Calculated properties

Within DFT (LDA), Cd2Si (Fm-3m) is found to have a volume of 20.6 Å³/atom.

Niobium replacing silicon in thortveitite-type In2Si2O7 (doped with 12.5% niobium) was studied in r2SCAN+D3(BJ)-ATM, where its calculated widest band gap in the vicinity of the Fermi level equals 3.324 eV and its calculated HOMO-LUMO energy gap ΔE_HL equals 0.000 eV.

Zn substituting for Si (6-fold site) in BaSi4O9 (P-6c2) (1 in 8) was studied in DFT-PBEsol, where its total spin moment per cell equals 1.991 μ_B and its largest atomic spin magnetic moment equals 0.221 μ_B.

Gallium replacing indium in Ti2InN (R-3m) (substituted fraction x = 1/7) was studied in PET-OMat-S (machine-learned potential), where its energy of substitution equals -0.30 eV.

GaAl4N5 (Imm2) was studied in DFT-r2SCAN, where its volume equals 10.6 Å³/atom.

Within DFT-HSE06, Sn2GeZnO4 (Pm) is found to have a calculated bandgap of 1.26 eV.

Within RS-DDH, zirconium replacing calcium in K2NiF4-type Ca2SiO4 (I4/mmm) (substituted fraction x = 1/10) is found to have a calculated widest band gap in the vicinity of the Fermi level of 4.475 eV and a calculated HOMO-LUMO energy gap ΔE_HL of 2.451 eV.

Na2LiTeF (P4/mmm) was studied in DFT-PBEsol, where its volume equals 18.7 Å³/atom.

Within DFT-HSE06, InAlGa2SbAs3 (Pmm2) is found to have a calculated bandgap of 0.89 eV.

Within OFR2, phosphorus replacing arsenic in Fr2NaAsBr6 (Fm-3m) (substituted fraction x = 1/4) is found to have an energy of substitution of 0.76 eV.

Ta3Mo3C4 (P4mm) was studied in PET-OMat-S (machine-learned potential), where its compression modulus equals 272 GPa.

A neutral titanium vacancy in TiAl5 (Cmmm) (36 atoms per supercell) was studied in HISS, where its density of states within about 0.4 eV of the Fermi energy equals 0.395 states/eV per atom.